Simulation summary

β-molybdenum disilicide(0001) surface, film thickness 8.8 Å / r²SCAN (remark: doubtful: it includes the strain energy of another functional's geometry) / surface energy 2.13 J/m²
Nb2CN (space group Pmmn), (001) surface, 6.3 Å film / PBEsol / surface energy 2.19 J/m²
Pt2AgCu3 (space group Amm2), (010) surface, 7.4 Å film / rev-vdW-DF2 (remark: doubtful: it includes the strain energy of another functional's geometry) / surface energy 1.73 J/m²
ordered Ga₀.₂₅Al₀.₇₅N(100) surface (space group Pmn2₁), film thickness 4.7 Å / PBEsol / surface energy 2.37 J/m²
nickel (Ni), (111) surface plane, film thickness 10.2 Å / LDA (remark: doubtful: it includes the strain energy of another functional's geometry) / surface energy 2.88 J/m²; vs expt.: Ni (Fm-3m): mean surface energy = 2.28 J/m²
chalcopyrite copper aluminum diselenide(110) surface, film thickness 3.9 Å / PBEsol / surface energy 0.39 J/m²
AlN (space group Fm-3m), (110) surface, 4.3 Å film / PBE / surface energy 3.40 J/m²
PdPtSi(100) surface (space group I4̄m2), film thickness 6.1 Å / PBE (remark: doubtful) / surface energy 1.16 J/m²
ZrTiO4 (space group I-4m2), (100) surface, 3.9 Å film / LDA+U (remark: doubtful: it includes the strain energy of another functional's geometry) / surface energy 0.97 J/m²
GaAlN2 (space group P3m1), (11-20) surface, 6.3 Å film / LDA (remark: doubtful: it includes the strain energy of another functional's geometry) / surface energy 2.24 J/m²
Cu3Sn (space group Pmmn), (100) surface, 6.5 Å film / MACE-MPA-0 (machine-learned potential) / surface energy 0.79 J/m²
Al₄ZnNi(100) surface (space group I422), film thickness 15.1 Å / MACE-MPA-0 (machine-learned potential) / surface energy 0.99 J/m²
orthorhombic magnesium silicon nitride(100) surface, film thickness 5.3 Å / PBE (remark: doubtful: it includes the strain energy of another functional's geometry) / surface energy 1.88 J/m²
CuNiCo(100) surface (space group Imm2), film thickness 6.2 Å / optB88-vdW (remark: doubtful: it includes the strain energy of another functional's geometry) / surface energy 2.62 J/m²
AlGa₂N₃(112̄0) surface (space group P3m1), film thickness 4.7 Å / SevenNet-0+D3(BJ) (machine-learned potential) / surface energy 2.21 J/m²
ordered Sn₀.₅Ge₀.₅Te(010) surface (space group Cm), film thickness 8.5 Å / PW91 (remark: doubtful: it includes the strain energy of another functional's geometry) / surface energy 0.18 J/m²
C40 Sn₂Hf(0001) surface, film thickness 5.1 Å / PBEsol / surface energy 1.24 J/m²
ordered Zr₀.₅Ti₀.₅N(112̄0) surface (space group P6̄m2), film thickness 9.1 Å / vdW-DF-cx (remark: doubtful: it includes the strain energy of another functional's geometry) / surface energy 3.11 J/m²
alpha-cristobalite silica(100) surface, film thickness 5.0 Å / PBE (remark: doubtful: it includes the strain energy of another functional's geometry) / surface energy 0.63 J/m²; vs expt.: SiO2 (amorphous): mean surface energy = 0.259 J/m² (296 K, surface in air, HF solution calorimetry)
MoTi(010) surface (space group Cmme), film thickness 9.1 Å / PET-OMat-S (machine-learned potential) / surface energy 2.06 J/m²
ordered Ge₀.₅Si₀.₅O₂(010) surface (space group Cmmm), film thickness 15.3 Å / PBEsol / surface energy 1.17 J/m²
CdO (space group Fm-3m), (001) surface, 14.1 Å film / r2SCAN+D3(BJ) (remark: doubtful: it includes the strain energy of another functional's geometry) / surface energy 0.97 J/m²; vs expt.: CdO (Fm-3m): mean surface energy = 0.5 J/m² (rough surface enthalpy from heat of dissolution of powder, heat of solution calorimetry)
tantala (Ta₂O₅) (space group Cmmm), (010) surface plane, film thickness 19.7 Å / PBEsol (remark: doubtful: it includes the strain energy of another functional's geometry) / surface energy 0.80 J/m²
cobalt (Co) (space group Fm3̄m), (111) surface plane, film thickness 16.0 Å / MEAM (force field) / surface energy 1.92 J/m²; vs expt.: Co (Fm-3m): mean surface energy = 2.282 J/m² (high temperature, near melting point)
ordered Mg₀.₇₅Zn₀.₂₅O(110) surface (space group P4/mmm), film thickness 8.5 Å / PBE (remark: doubtful: it includes the strain energy of another functional's geometry) / surface energy 0.77 J/m²
rock salt lead telluride(110) surface, film thickness 9.1 Å / r2SCAN+rVV10 (remark: doubtful: it includes the strain energy of another functional's geometry) / surface energy 0.42 J/m²
B2 FeCo(110) surface (space group Pm3̄m), film thickness 12.1 Å / LDA (remark: doubtful: it includes the strain energy of another functional's geometry) / surface energy 2.79 J/m²
CuCo(112̄0) surface (space group P6̄m2), film thickness 6.2 Å / PBE / surface energy 1.92 J/m²
silver pertechnetate (AgTcO₄) (space group I4₁/a), (001) surface plane, film thickness 11.1 Å / PBE / surface energy 0.13 J/m²
CdLiO₂(112̄0) surface (space group R3̄m), film thickness 4.8 Å / PBEsol / surface energy 0.97 J/m²
Ga2AuBi3 (space group P6/mmm), (11-20) surface, 10.9 Å film / PET-OMat-S (machine-learned potential) / surface energy 0.20 J/m²
CdCaF₄(112̄0) surface (space group R3̄m), film thickness 3.8 Å / PBEsol / surface energy 0.51 J/m²